crystal, system, theory, remark, "dopant or impurity segregation energy, bulk Mo substitutional site as zero (negative if trapped) [eV]"
In at the Σ5 (310)/[001] symmetric tilt GB in body-centred cubic Mo, "replacing the most tightly squeezed molybdenum atom, one solute atom for every 0.78 nm²", r²SCAN, this method missed its lab check, 0.07